{"formula": "Ir1 Sb2", "sg": "Pa-3, #205", "case": "(111) face", "xc": "r2SCAN+rVV10", "surface energy [J m⁻²]": 1.11}